According to HSE06 on r2SCAN geometries, a Zn atom (bonded to 4 O; 3.81 Å from the defect) at an O vacancy holding one H (charge -1; as H on metal; the missing O was bonded to 1 In and 2 Ga; nearest metals Ga at 1.6 Å, In at 2.3 Å, Ga at 2.6 Å, Zn at 3.5 Å and Ga at 3.5 Å) in amorphous InGaZnO₄ with a low mass density of 5.53 g cm⁻³ (remark: such values missed their lab check; a learned potential made the glass; metals trap two of the electrons, and in HSE06 such forms are almost never as stable as charge +1; includes a lasting rearrangement of the glass) has a ⁶⁷Zn quadrupole coupling constant (C_Q) of 39.7 MHz.